Calculated properties

When 2H-MoTe2 (space group P63/mmc) with Ta replacing 2% of the Mo atoms (2.6×10²⁰ cm⁻³) (layered crystal in bulk form, neutral dopant superlattice, r2SCAN+rVV10 cell parameters of the undoped host, SOC excluded) is calculated with r2SCAN on r2SCAN+rVV10 geometries (remark: not checked against measurements), the energy of the conduction valley at K relative to the band edge (undoped host) is 0.138 eV, the change on doping in the energy of the conduction valley at K relative to the band edge is 0.004 eV, the depth of the valence valley at K below the valence band edge (undoped host) is 0.071 eV and the change on doping in the depth of the valence valley at K below the valence band edge is -0.019 eV. When 2H-MoS2 (space group P63/mmc) with Si replacing 2.08% of the S atoms (7.7×10²⁰ cm⁻³) (layered crystal in bulk form, neutral dopant superlattice, r2SCAN+rVV10 cell parameters of the undoped host, SOC excluded) is calculated with LAK on r2SCAN+rVV10 geometries (remark: not checked against measurements), the energy of the conduction valley at K relative to the band edge (undoped host) is 0.039 eV and the change on doping in the energy of the conduction valley at K relative to the band edge is 0.030 eV. We ran r2SCAN on r2SCAN+rVV10 geometries on 2H-MoS2 (P63/mmc) with Ta on 3.12% of the Mo sites (5.8×10²⁰ cm⁻³) (bulk layered crystal, periodic array of neutral dopants, at the undoped r2SCAN+rVV10 lattice, no spin-orbit coupling) (remark: not checked against measurements) and found that its energy of the conduction valley at K relative to the band edge (undoped host) is 0.064 eV and its change on doping in the energy of the conduction valley at K relative to the band edge is 0.004 eV. We ran HSE06 on r2SCAN+rVV10 geometries on 2H-MoTe2 (P63/mmc) with Si on 2.08% of the Te sites (5.4×10²⁰ cm⁻³) (bulk layered crystal, periodic array of neutral dopants, at the undoped r2SCAN+rVV10 lattice, no spin-orbit coupling) (remark: not checked against measurements) and found that its energy of the conduction valley at K relative to the band edge (undoped host) is 0.176 eV, its change on doping in the energy of the conduction valley at K relative to the band edge is -0.008 eV, its depth of the valence valley at K below the valence band edge (undoped host) is 0.052 eV and its change on doping in the depth of the valence valley at K below the valence band edge is 0.011 eV. When 2H-MoS2 (space group P63/mmc) with F replacing 1% of the S atoms (3.7×10²⁰ cm⁻³) (bulk layered host, neutral dopants in periodic supercell geometry, lattice held at undoped r2SCAN+rVV10 values, site sym. m, w/o SOC) is calculated with r2SCAN on r2SCAN+rVV10 geometries (remark: not checked against measurements; another form is close in energy, and other methods may prefer it), the energy of the conduction valley at K relative to the band edge (undoped host) is 0.065 eV and the change on doping in the energy of the conduction valley at K relative to the band edge is -0.016 eV.